Simulation summary

compound & space group & system & functional & remark & result \\
\hline
P_Cl in free-standing monolayer BiOCl & - & - & r2SCAN+rVV10+SOC & depends on the cell's size; the same atoms are lower as another defect; one charge is never the lowest in HSE06 (negative U); such values missed their lab check & ε(1+/0) − E$_{v}$ 1.48 eV; E$_{c}$ − ε(1+/0) 1.37 eV; ε(+1/0) vs. vacuum -6.26 eV \\
adsorbate-free Cu(111) & - & C atom (bonded to 2 H and 2 C; one of 2 alike) of intact adsorbed (1,3-cyclohexadiene)(methylcyclopentadienyl)iridium, adsorbed at an areal density of 0.67/nm² & PBEsol ΔSCF on r2SCAN+rVV10 geometries & its lab check passed, but had no case like this; partly dissociated, with a bond stretched by over 18%; a charge-transfer final state, so the main line may lie higher & C 1s binding energy (referenced to the Fermi level, calibrated to one measured line) 285.10 eV \\
adsorbate-free Mo(110) & - & C atom (bonded to 3 H and C) of intact adsorbed BuPO3H2, adsorbed at an areal density of 0.65/nm² & r2SCAN ΔSCF on r2SCAN+rVV10 geometries & not checked against measurements & core-level C 1s binding-energy shift (relative to C bonded to 3 H and C in gaseous BuPO3H2, after adding the adsorbate-free surface's work function) -1.26 eV; initial-state part of the C 1s shift (relative to C bonded to 3 H and C in gaseous BuPO3H2, after adding the adsorbate-free surface's work function) 0.75 eV; final-state (screening) part of the C 1s shift (relative to C bonded to 3 H and C in gaseous BuPO3H2, after adding the adsorbate-free surface's work function) -2.01 eV \\
In-site vacancy near the interface of HfO$_{2}$ atop In-terminated InAs(001) & - & within the InAs layer, 0.2 Å from its lower (001) face (cation-terminated) adjoining HfO$_{2}$ at interface 2, first shell 2 As + 3 O & TASK & one site in one model; includes a wider rearrangement of the stack; the carrier is trapped on other atoms nearby; the defect moves or rebonds away from this site; not converged with the cell's size; the same calculation in HSE06 missed its lab check & effective correlation energy U_eff at charge state 0 -1.41 eV; effective correlation energy U_eff at charge state -1 1.01 eV \\
hydrogen interstitial defect in amorphous In-W-Zn oxide of metal composition In:W:Zn = 3:1:2 & - & - & DD-PBE0 & a learned potential made the glass; the activation energy is too high, to judge by measurements on In-Ga-Zn oxides & standard deviation across samples of the long-range diffusion barrier starting from the lowest-energy site, charge +1 0.17 eV \\
gaseous PdCpH & - & name: (cyclopentadienyl)hydridopalladium & binary-encounter-Bethe (BEB) theory on Hartree-Fock orbitals with an ωB97M-V threshold & not checked against measurements & ionization rate constant K$_{iz}$ for Maxwellian electrons at T$_{e}$ = 2 eV 9.1e-16 m³/s; ionization rate constant K$_{iz}$ for Maxwellian electrons at T$_{e}$ = 3 eV 5.3e-15 m³/s; ionization rate constant K$_{iz}$ for Maxwellian electrons at T$_{e}$ = 5 eV 2.7e-14 m³/s; ionization rate constant K$_{iz}$ for Maxwellian electrons at T$_{e}$ = 10 eV 1.2e-13 m³/s \\
bismuth cluster (n = 2) on a bare RuO$_{2}$(110) substrate & - & most favorable adsorption geometry found, cluster unreacted with the surface & PBEsol & the same calculation in r2SCAN+rVV10 missed its lab check; includes a change of the slab's own moment; the slab's magnetism may be an artefact & energy per atom to break the cluster up completely into isolated adatoms on the surface 0.46 eV; dissociation energy for loss of one atom as an isolated adatom 0.91 eV; cohesive energy per atom of the adsorbed cluster, including its bonding to the surface, vs. free atoms (positive = bound) 3.18 eV \\
amorphous InGaO_x (In/Ga = 1/5) & - & Ga atom (bonded to 6 O at 1.80 to 2.23 Å), no defects, quench #5 & HSE06 on r2SCAN geometries & such values missed their lab check; a learned potential made the glass & NQCC C_Q for Ga-71 -39.6 MHz \\
amorphous phase of In-Ga-Zn-O with 1:1:2 cation stoichiometry & - & O atom (neighbours Ga at 1.96 Å (which has 5 O), Zn at 2.08 Å (5 O), In at 2.15 Å (6 O), In at 2.18 Å (5 O)), no defects, quench #7 & r2SCAN & not checked against measurements; a learned potential made the glass & initial-state O 1s core-level shift (CLS) from the mean O binding energy in the defect-free film -0.25 eV \\
clean (001) face of HfO$_{2}$ in the monoclinic phase & - & O atom (bonded to C, and to 2 Hf of the surface) of intact adsorbed CO2, adsorbed at an areal density of 0.95/nm² & PBEsol ΔSCF on r2SCAN+rVV10 geometries & its lab check passed, but had no case like this; the surface is metastable, as it has a lower form & binding energy E$_{b}$ of the oxygen 1s level with respect to the vacuum level of the surface without adsorbates (calibrated to one measured line) 538.47 eV; O 1s core-level shift with respect to the substrate line 2.28 eV \\
amorphous phase of In-Ga-Zn-O with 5:1:6 cation stoichiometry & - & O atom (bonded to 4 In; 3.43 Å from the defect) at interstitial H (charge -1; as a hydroxyl; nearest metals In at 2.7 Å, Zn at 2.7 Å, Ga at 2.8 Å, Zn at 2.8 Å and Zn at 3.3 Å) & r2SCAN & such values missed their lab check; a learned potential made the glass; it may ionize in a larger cell; metals trap two of the electrons, and in HSE06 such forms are almost never as stable as charge +1; the sign means little, as η is near 1 & ¹⁷O quadrupolar coupling constant C_Q 2.27 MHz; η (EFG) 0.95 \\
unpassivated (110) face of rutile-structured SnO$_{2}$ & - & ordered monolayer of the phosphonic acid C11H23O3P (R-PO(OH)2 → RPO3H* + H*, R = undec-10-enyl, H* on a surface anion), 2.33 × 10¹⁴ molecules/cm², 1 per cell & rev-vdW-DF2 & sensitive to the slab's thickness; protons moved, so the layer isn't quite the equation's product & n(gauche) for the tail bonds 0 per cell; number of adsorbate–surface bonds averaged over the molecules 2 per molecule; mean d(O_mol–Sn_surf) 2.06 Å \\
elementary step CH$_{2}$C(CH)NH* → CH$_{2}$C(CH)N* + H* on the Al/Cu-terminated θ-CuAl$_{2}$(101) surface & - & - & r2SCAN+rVV10//rev-vdW-DF2 & the same calculation in rev-vdW-DF2 missed its lab check; a pose that displaces a surface atom is lower & forward barrier E$_{a}$,fwd, referenced to the adsorbed reactant 1.10 eV \\
tetragonal TiAl$_{3}$ & I4/mmm, tetragonal & D022 structure, [110] tensile loading, all other stress components relaxed to zero & r2SCAN & run without spin, though a magnetic state lies lower at the highest stress & deformation energy ΔE at 1% strain in tension 1.4 meV/atom; deformation energy ΔE at 2.5% strain in tension 8.0 meV/atom; deformation energy ΔE at 5% strain in tension 29.4 meV/atom; deformation energy ΔE at 7.5% strain in tension 61.2 meV/atom; deformation energy ΔE at 10% strain in tension 100.6 meV/atom; deformation energy ΔE at 12.5% strain in tension 145.1 meV/atom \\
hydroxylated α-Al2O3(0001), with 15.3 bridging OH per nm² & - & band of the Al-O stretch of OH bonded to two Al (mixed with the Al-O stretch of OH bonded to two Al and Ru; one mode per cell) at the reacting site after the step O-H* + Ru(EtCp)2 → O-Ru(EtCp)* + EtCpH, 1.4 nm² cell & rev-vdW-DF2 & the product may have lower forms & average bond length for the stretching mode 1.835 Å \\
HfZrO4 & Pc & C on O's site next to Y on Hf's site, polar orthorhombic phase, Hf and Zr in alternate (001) planes, charge 0, spin 1/2, on the O site with 2 Hf and 2 Zr at a mean 2.19 Å, about C1 symmetry, nucleus: Hf with 6 O at 2.07 to 2.24 Å and 1 C at 2.41 Å, 2.41 Å from the atom with the most spin & PBEsol on HSE06 geometries & this charge is never the stable one & local spin population from Voronoi analysis 0.053 electrons \\
cleavage of the Si–N bond in the cluster model Si(SiH$_{3}$)$_{3}$–NHSiH$_{3}$ of silicon-rich nitride by the anion HF$_{2}$⁻ in water & - & 1 M etchant, 3 more waters treated explicitly, associative channel & LC-ωPBE-D3(BJ)/SMD//B3LYP-D4 & this method missed its lab check; the change with temperature is unreliable; ωB97M-V's Si-N barriers are far below those from measured etch rates & log10 of the reaction rate per bond in 1/s from the Eyring equation at 80 °C with 1 M etchant 4.3 \\
InGaZnO$_{4}$ & - & O recoil, Ga/Zn-ordered layered cell with b shortest and c longest, coordinated by 2 Ga and 2 Zn, 182-atom cell at 0 K, launched roughly opposite one of its bonds (≈3° off), 62° off the closest bond direction, 102° to c, missing the O atom 4.2 Å downrange by 1.0 Å, one MD trajectory at 15.7 eV recoil energy & PBEsol on r2SCAN geometries & not checked against measurements; may be off, as a trajectory didn't conserve energy well; may depend on the k-points and the cell's size & maximum potential energy along the trajectory relative to the perfect crystal 10.14 eV \\
1 ML H(fcc)/Ru(0001) & - & N atom (in C12H33HfN4, which has no bond to the surface; bonded to H, 2 C and Hf) of reacted Hf(NEtMe)4 (turned into C12H33HfN4 (with H from the slab, with no bond to the surface)), adsorbed at an areal density of 0.63/nm² & r2SCAN+rVV10 & other products may be lower & N–H bond length 1.04 Å; min. N-C bond distance 1.49 Å; d$_{max}$(N–C) 1.50 Å; N–Hf bond length 2.34 Å; vertical distance above the highest heavy atom of the adsorbate-free surface 3.5 Å \\
F_O in amorphous In-Ga-Zn-O (In:Ga:Zn = 1:3:2) & - & at an O position whose bonds measured 1.82 and 1.83 Å to Ga and 1.99 Å to Zn before the defect was introduced & HISS & a learned potential made the glass; not checked against measurements; one site in one model & Fermi level, counted upwards from the conduction band minimum, at which the ion takes two electrons and parts into a neutral O vacancy and a distant ion (charge +1) -0.41 eV \\
2 H at a regular Ge–Ge bond near the interface of GeO$_{2}$ on Ge(001) [model 2] & - & at a depth of 0.0 Å in the Ge from interface 1 & r2SCAN & one site in one model; shallow levels aren't counted; the defect moves or rebonds away from this site & charge state stable for all Fermi levels in the Ge band gap 0.00 e \\
α-quartz SiO$_{2}$(10$\bar{1}$0) with 7.6 vicinal silanols per nm² & - & C atom (in C5H16NSi, which has no bond to the surface; bonded to 3 H and N; one of 2 alike) of reacted SiMe3(NMe2) (turned into C5H16NSi (with H from the slab, with no bond to the surface)), adsorbed at an areal density of 0.76/nm² & PBEsol ΔSCF on r2SCAN+rVV10 geometries & not checked against measurements; other products may be lower & C 1s BE shift referenced to C attached to 3 H and one N in TMSDMA vapor 0.91 eV \\
amorphous phase of In-Ga-Zn-O with 4:1:1 cation stoichiometry & - & O atom (bonded to 3 In at 2.12 to 2.20 Å), no defects, quench #5 & HSE06 on r2SCAN geometries & such values missed their lab check; a learned potential made the glass & ¹⁷O quadrupolar coupling constant C_Q 3.48 MHz \\
hydroxylated wurtzite ZnO(0001), with 5.6 bridging OH per nm² & - & surface Zn atom (bonded to 4 O; 1.3 Å below the adsorbate-free surface's top heavy atom; one of 2 alike) beside the adsorbed product of the step O-H* + InCp → O-In* + CpH, coverage 0.92 per nm² & PBEsol ΔSCF on r2SCAN+rVV10 geometries & its lab check passed, but had no case like this; the slab has an unscreened polarization field; the slab's own field lowers the top's lines by roughly 0.2 eV against the substrate's; its calibration, in a metal, may not carry over; the product may have lower forms & binding energy E$_{b}$ of the zinc 2p3/2 level with respect to the vacuum level of the surface without adsorbates (calibrated to one measured line) 1024.41 eV \\
InMe3 adsorbed on amorphous Ta2O5 with 4.7 OH per nm² & - & 0.79 intact molecules per nm² & r2SCAN+rVV10 & partly dissociated, with a bond stretched by over 18%; distant slab atoms move, so it may depend on the cell's size; one small patch, and a learned potential made the glass; the surface is metastable, as it has a lower form & deformation energy of the surface 1.69 eV; molecular deformation energy on adsorption 2.07 eV; interaction energy of the deformed adsorbate and surface -5.06 eV; E$_{c}$^nl contribution to E$_{ads}$ -0.46 eV \\
amorphous InGaO_x (In/Ga = 1/1) & - & O atom (bonded to 2 In and 2 Ga; to 2 In and 1 Ga without the defect; 3.86 Å from the defect) at an O vacancy holding two H (charge +2; as one H on metal and a hydroxyl; the missing O was bonded to 3 Ga; nearest metals Ga at 1.9 Å, Ga at 2.0 Å, Ga at 2.4 Å, In at 3.3 Å and Ga at 3.3 Å) & r2SCAN & not checked against measurements; a learned potential made the glass; without the cell's charged background, about 0.2 eV higher per unit of positive charge; with the core hole its sign may differ & initial-state O 1s core-level shift (CLS) from the mean O binding energy in the defect-free film -0.16 eV; O 1s BE shift (initial state only, same atom, defective minus pristine) 0.34 eV \\
MoS2 & - & recoiling S atom, 2H polytype, bonded to 3 Mo, 150-atom cell at 0 K, at r2SCAN+rVV10's lattice, kicked along [0.7 0.3 -1 0.48], 31° from pointing at a bonded neighbour, on a line that passes 0.8 Å from the S atom 4.4 Å ahead, one trajectory after a recoil of 51.4 eV & r2SCAN molecular dynamics & - & E$_{kin}$ of the PKA at 38.92 fs 11.05 eV; E$_{kin}$ of the PKA at 58.26 fs 7.59 eV; E$_{kin}$ of the PKA at 87.22 fs 0.70 eV; E$_{kin}$ of the PKA at 134.12 fs 1.12 eV; E$_{kin}$ of the PKA at 197.11 fs 0.17 eV; E$_{kin}$ of the PKA at 296.11 fs 0.17 eV \\
H-covered AlN(000-1) & - & neutral Ga atom on Al's site, H on three top atoms in four, 1.00 nm² cell & HSE06-D3(BJ)//r2SCAN+rVV10 & r2SCAN+rVV10 missed its lab check & segregation energy from the sixth atomic layer to the second atomic layer, negative if favourable -0.09 eV; E(layer 4) − E(layer 6) -0.01 eV \\
Fe(110) with an adatom & - & reaction Fe* + 2 HCl(g) + 2 N2H4(g) → FeCl2(N2H4)2(g) + H2(g) at the added Fe atom (originally bonded to 4 Fe), 1.44 nm² cell & r2SCAN+rVV10 & not checked against measurements & overall ΔE per removed atom -2.54 eV \\
Ge(100)-(2×1), with one H on each dimer atom & - & etch step (*Ge)2(*GeH)GeCl + HCl(g) → (*Ge)(*GeH)GeCl2 + *GeH (HCl breaking the Ge-Ge back bond), 1.28 nm² cell & r2SCAN+rVV10 & - & ZPE correction to the activation energy from the adsorbed state -0.08 eV; ZPE(TS) − ZPE(separated reactants) -0.04 eV; zero-point energy term in the adsorption energy of the pre-reaction complex 0.04 eV; ZPE correction to ΔE$_{rxn}$ (product relative to separated reactants) 0.04 eV \\
single O vacancy near where HfO$_{2}$ meets the Ga-terminated (001) face of GaAs & - & 0.1 Å into the GaAs from interface 1, the upper cation-terminated (001) face of GaAs against HfO2, total charge +1, reaction: H in the O vacancy → the vacancy + H on a nearby anion & HSE06 & one path at one site in one model; not checked against measurements & forward activation energy 1.51 eV; activation energy of the reverse reaction 1.19 eV; energy of reaction (final minus initial state) 0.32 eV \\
AlN:S (P6₃mc) with [S] = 6.7×10²⁰ cm⁻³ (1.39% of N sites) & - & neutral dopants repeated periodically, r2SCAN lattice constants of the undoped host, site symmetry m (C$_{s}$), SOC neglected & TASK on r2SCAN geometries & not checked against measurements; other states lie between the host-like edges & theoretical Δ(E$_{C}$ − E$_{V}$) on doping for the host-like band edges 0.035 eV \\